Simulation summary

rock-salt SnTe (Fm-3m), As substituting for Sn, 1 in 16
functional: vdW-DF2
calculated gap between filled and empty levels: 0.000 eV

trigonal disodium hexafluoroiridate (Na$_2$IrF$_6$) (P-31m, No. 162)
functional: HISS
calculated gap between filled and empty levels: 3.272 eV
largest spin moment on one atom: 0.667 μB